- Li3AgI4 (lithium silver iodide) (space group No. 7): DFT-r2SCAN effective mass of electrons 0.34 m_e
- CdSbO2F (space group No. 11): rev-vdW-DF2 effective mass of electrons 1.11 m_e
- CdHfO3 (cadmium hafnium oxide) (space group No. 148): DFT-r2SCAN effective mass of electrons 0.43 m_e
- Pb3CdSe4 (space group Amm2): DFT-HSE06 effective mass of electrons 0.15 m_e
- Pb2Sn2S3Te (space group Cm): OFR2 (remark: doubtful: the gap is so narrow that the bands may be inverted) effective mass of electrons 0.34 m_e
- Mg2AgAlTe4 (space group I-42m): DFT-PBEsol effective mass of electrons 0.14 m_e
- NpF3 (neptunium fluoride) (space group No. 176): DFT-HSE06 effective mass of electrons 1.06 m_e
- Mg3Pb4S3Se4 (space group No. 160): DFT-r2SCAN effective mass of electrons 0.33 m_e
- C4H9NO4Se (space group No. 7): rVV10 (remark: doubtful) effective mass of electrons 2.90 m_e
- ordered CuGa0.5Al0.5O2 (space group No. 164), (0001) plane strained biaxially by +1.6%: DFT-PBEsol effective mass of electrons 0.56 m_e
- MgBeZn4S6 (magnesium beryllium zinc sulfide) (space group No. 8), +2% axial strain in the [100] direction: GLLB-SC effective mass of electrons 0.26 m_e
- K3BSb2 (space group No. 15): DFT-HSE06 effective mass of electrons 0.69 m_e
- C5H3I2N (space group No. 42): r2SCAN+D3(BJ) effective mass of electrons 0.87 m_e
- In2AlP2As (space group No. 8), fixed In2GaP2As cell: DFT-HSE06 effective mass of electrons 0.11 m_e
- Pb3SeO6 (space group No. 148): SCAN+rVV10 effective mass of electrons 0.50 m_e
- MnNiTe2O8 (space group No. 164): DFT-r2SCAN (remark: doubtful) effective mass of electrons 1.96 m_e
- InS (indium sulfide) (space group No. 58), +1% axial strain in the [001] direction: DFT-PBEsol (remark: doubtful: it relaxed to a cell whose proportions differ from the given one's by over 8%) effective mass of electrons 0.24 m_e [measured: unstrained InS (orthorhombic, Pnnm): electron mass = 0.4 m_e]
- Cs2CdSi (cesium cadmium silicide) (space group No. 63), fixed Cs2ZnSi cell: DFT-HSE06 (remark: doubtful) effective mass of electrons 0.36 m_e
- ordered Cd2Sn0.5Si0.5O4 (space group No. 156): optPBE-vdW effective mass of electrons 0.23 m_e
- Hg2Be3S4Se (space group No. 119): DFT-r2SCAN effective mass of electrons 0.21 m_e
- InRhF6 (indium rhodium fluoride) (space group No. 148): DFT-PBEsol effective mass of electrons 2.32 m_e
- KRhS2 (potassium rhodium sulfide) (space group No. 160): BEEF-vdW effective mass of electrons 0.46 m_e
- Sr2GeTe4 (space group No. 11): r2SCAN+SOC effective mass of electrons 0.48 m_e
- LiLa2O3H (space group No. 71), shear strain of +4.5% between the [100] and [010] directions: DFT-r2SCAN effective mass of electrons 0.67 m_e